Computed values

CoPtNi2Ag4 (I4mm, no. 107); HSE; magnetic moment: 0.53 μB per atom